| Formula | Space group | System | Method | N(E) within ~0.2 eV of E_F [states/eV per atom] |
|---|---|---|---|---|
| hexagonal CdAg6Al | #187 | - | DFT-HSE06 | 0.275 |
| hexagonal Ti3Ir2NiAl3 | #189 | +3% biaxial strain in the (0001) plane | WC | 0.514 |